Crystal & Space group & Case & Method & Surface energy [J/m2] \\
\hline
NbMo$_2$Al$_8$ & C2/m, #12 & (100) face, 9.1 Å thin film & DFT-PBEsol & 2.26 \\